DFT results

1. Co2 Fe2 O10 P1 V1 [C2]: r²SCAN+U heat of formation -1.94 eV per atom
2. Ti4NbAl [Cmmm]: r2SCAN heat of formation -0.16 eV per atom
3. Te5 V1 Y2 [C2]: r²SCAN+rVV10 heat of formation -1.21 eV per atom
4. C16 S2 Te1 [P1]: r²SCAN+rVV10 heat of formation 0.03 eV per atom
5. Mo9Si [P4/n]: r2SCAN heat of formation -0.06 eV per atom
6. Al4 Pt1 Rh3 [P4/mmm]: r2SCAN heat of formation -1.11 eV per atom
7. Co1 Zn1 Zr3 [Cmcm]: r2SCAN heat of formation -0.21 eV per atom
8. Ca3 Cs23 F48 Gd1 Ni4 [Cm]: r²SCAN+U heat of formation -2.89 eV per atom
9. Hf1 Mg1 Zn2 [Cmcm]: r2SCAN heat of formation -0.14 eV per atom
10. Cu4 Mn3 Si1 [P-6m2]: r2SCAN heat of formation -0.03 eV per atom
11. YHf3N3 [P21/m]: r2SCAN heat of formation -1.70 eV per atom
12. Co4 Si3 [P21]: r2SCAN heat of formation -0.37 eV per atom